r²SCAN predicts that SrLaAlO4 in I4mm has an electronic part of the relative permittivity (εel) of 4.01, a min ω_opt(Γ) of 123 cm-1, an ω_max(Γ) with LO–TO splitting of 714 cm-1 and a mean polar phonon frequency of 206 cm-1. Experimentally, SrLaAlO4 (tetragonal, I4/mmm) has an electronic permittivity of 4.2 (along c, infrared reflectance).
r²SCAN predicts that Y3GaS6 in Cmc21 has an electronic part of the relative permittivity (εel) of 5.95, a min ω_opt(Γ) of 83 cm-1 and an ω_max(Γ) with LO–TO splitting of 386 cm-1.
r²SCAN gives LiBO2 in P21/c an electronic part of the relative permittivity (εel) of 2.55.
r²SCAN predicts that ZnPt(CN)4 in P-42m has an electronic part of the relative permittivity (εel) of 3.25, a min ω_opt(Γ) of 66 cm-1 and an ω_max(Γ) with LO–TO splitting of 2268 cm-1.